According to DFT (r2SCAN), a Ga atom (bonded to 4 O; to 5 O without the defect; 2.21 Å from the defect) at an O vacancy (charge 0; the missing O was bonded to 2 Ga and 1 Zn; nearest metals In at 2.1 Å, Zn at 2.1 Å, Ga at 2.2 Å, Ga at 2.9 Å and In at 3.2 Å) in amorphous form of InGaZnO4 (remark: such values missed their lab check; a learned potential made the glass; the sign means little, as η is near 1) has a quadrupole coupling C_Q of ⁷¹Ga of -9.2 MHz and a field-gradient asymmetry η of 0.92.
According to transition-state theory on HSE06-D3(BJ)//r²SCAN+rVV10, the reaction [C4H9O3P]H* + Ru(EtCp)2 → [C4H9O3P]Ru(EtCp)* + EtCpH (Ru(EtCp)2 = bis(ethylcyclopentadienyl)ruthenium) at a full inhibitor layer of butylphosphonic acid (bound by BuPO3H2 + OH* → PC4H10O3* + H2O; 0.7 per nm²) on methylated a-SiO2 (SiOCH model) with 2.8 Si-CH3 and 1.4 OH per nm² (A = 1.45 nm², P = 10 Pa) (remark: not checked against measurements; one patch of a glass that a learned potential made; the slab may have a lower form; with estimated vibrations) has a log10 of the net rate per site in s⁻¹, ignoring competing reactions (150 °C) of -15.4, a log10 of the net rate per site in s⁻¹, ignoring competing reactions (250 °C) of -12.7 and a log10 of the net rate per site in s⁻¹, ignoring competing reactions (350 °C) of -10.9.